First-principles data

Task: estimate the B3LYP-D4/C-PCM with 12 explicit outer waters result for [WO$_2$(C$_4$H$_3$O$_6$)(OH)(H$_2$O)]²⁻ dissolved in water (octahedral, singlet, ligand bound by 1 alcohol O and 1 carboxyl O, protonated at alcohol O; ligand, in any protonation state: L-tartrate).
Answer: number of hydrogen bonds accepted from the outer waters 9